Computed values

1. monoclinic YScSi₂O₇ in C2, #5: DFT (r2SCAN) volume 12.2 Å³ per atom